Computed values

CMgSc2Sn (P4/mmm, #123) / PBEsol / heat of formation: -0.62 eV atom⁻¹